Calculated properties

Task: estimate the PBEsol result for a neutral tin monovacancy (V_{Sn}) in SnGe5 (P-3m1, No. 164) (simulation box of 36 atoms).
Answer: average DOS within approximately ±0.4 eV of the Fermi level 0.197 states/eV per atom

Q: What does SOGGA11 give for an iron dopant on a chromium site (Fe_{Cr}) in CrGaAl2 (I4/mmm, No. 139) (1/8 substitution)?
A: The average DOS within approximately ±0.4 eV of the Fermi level is 0.388 states/eV per atom, the total spin magnetic moment of the cell is 0.092 μB and the largest single-site spin moment (m_max) is 1.847 μB.

Q: What does optB88-vdW give for MnFe4PdNi4 (P4mm, No. 99)?
A: The average DOS within approximately ±0.4 eV of the Fermi level is 0.940 states/eV per atom, the spin polarisation near the Fermi level is -24.66 % and the largest single-site spin moment (m_max) is 2.908 μB.

Task: estimate the HSE06 result for La2Ni9Si (Cmmm, No. 65).
Answer: average DOS within approximately ±0.4 eV of the Fermi level 0.505 states/eV per atom

Task: estimate the v2-sregTM result for HfFePtAl (F-43m, No. 216).
Answer: average DOS within approximately ±0.4 eV of the Fermi level 0.449 states/eV per atom, spin polarisation near the Fermi level 48.76 % and largest single-site spin moment (m_max) 1.185 μB

Task: estimate the mBEEF result for an arsenic dopant on a tin site (As_{Sn}) in Sc4Ru2GaSn (R-3m, No. 166) (1/4 substitution).
Answer: average DOS within approximately ±0.4 eV of the Fermi level 0.494 states/eV per atom

Q: What does HSE06 give for a neutral gold monovacancy (V_{Au}) (site 3 of 3) in Au8Al (C2/m, No. 12) (simulation box of 27 atoms)?
A: The average DOS within approximately ±0.4 eV of the Fermi level is 0.261 states/eV per atom.

Task: estimate the r2SCAN+SOC result for a neutral indium monovacancy (V_{In}) in ZrAuInSn (Pmmm, No. 47) (simulation box of 32 atoms).
Answer: average DOS within approximately ±0.4 eV of the Fermi level 0.396 states/eV per atom

Q: What does HSEsol give for a neutral germanium-on-scandium antisite (Ge_{Sc}) in La2Sc2Ge2N (I4/mmm, No. 139) (simulation box of 35 atoms)?
A: The average DOS within approximately ±0.4 eV of the Fermi level is 0.433 states/eV per atom.

Q: What does r2SCAN give for a neutral Pt vacancy (10-fold site) in LaPt3Sn (P4mm) (30-atom cell)?
A: The average DOS within approximately ±0.4 eV of the Fermi level is 0.427 states/eV per atom.

Task: estimate the r2SCAN result for Ag4In19Pb (Cm).
Answer: average DOS within approximately ±0.4 eV of the Fermi level 0.410 states/eV per atom

Task: estimate the r2SCAN+SOC result for HfCo2B2 (I4/mmm).
Answer: average DOS within approximately ±0.4 eV of the Fermi level 0.387 states/eV per atom